Computed values

formula & space group & theory & result \\
\hline
C$_{17}$H$_{18}$O$_4$S & #4 & r²SCAN+rVV10 shifted to the HSE06 gap & refractive index n (λ → ∞) 1.73; high-frequency dielectric constant 2.99; refractive index at a wavelength of 589 nm 1.76; birefringence in the long-wavelength limit 0.190; birefringence at 589 nm 0.216; ν$_d$ 27 \\
C$_6$H$_{15}$N$_3$O$_{10}$P$_2$ & #4 & r²SCAN+rVV10 shifted to the HSE06 gap & refractive index n (λ → ∞) 1.60; high-frequency dielectric constant 2.55; refractive index at a wavelength of 589 nm 1.61; birefringence in the long-wavelength limit 0.151; birefringence at 589 nm 0.161; ν$_d$ 55 \\
AgKPS$_3$ & #12 & r²SCAN+rVV10 shifted to the HSE06 gap & refractive index n (λ → ∞) 2.26; high-frequency dielectric constant 5.10; refractive index at a wavelength of 589 nm 2.38; birefringence in the long-wavelength limit 0.058; birefringence at 589 nm 0.111; E$_{onset}$ (direct absorption, α = 1/μm) 2.62 eV \\
PbCd(SeO4)2 & R-3 & r²SCAN shifted to the HSE06 gap & refractive index n (λ → ∞) 1.92; high-frequency dielectric constant 3.67; refractive index at a wavelength of 589 nm 1.95; birefringence in the long-wavelength limit 0.034; birefringence at 589 nm 0.037; ν$_d$ 38 \\
C$_{13}$H$_{18}$N$_2$O$_3$Sn & #2 & r²SCAN+rVV10 shifted to the HSE06 gap & refractive index n (λ → ∞) 1.84; high-frequency dielectric constant 3.39; refractive index at a wavelength of 589 nm 1.94; birefringence in the long-wavelength limit 0.417; birefringence at 589 nm 0.563; ν$_d$ 8.7 \\
I$_4$Rb$_3$Tl & #139 & r²SCAN+rVV10 shifted to the HSE06 gap & refractive index n (λ → ∞) 1.86; high-frequency dielectric constant 3.46; refractive index at a wavelength of 589 nm 1.93; birefringence in the long-wavelength limit 0.011; birefringence at 589 nm 0.022; ν$_d$ 16 \\
F$_6$KNaTe & #149 & r²SCAN shifted to the HSE06 gap & refractive index n (λ → ∞) 1.53; high-frequency dielectric constant 2.33; refractive index at a wavelength of 589 nm 1.55; birefringence in the long-wavelength limit 0.016; birefringence at 589 nm 0.013; ν$_d$ 28 \\
La4Ti3O12 & P-1 & r²SCAN shifted to the HSE06 gap & refractive index n (λ → ∞) 2.21; high-frequency dielectric constant 4.89; refractive index at a wavelength of 589 nm 2.28; birefringence in the long-wavelength limit 0.079; birefringence at 589 nm 0.084; ν$_d$ 24 \\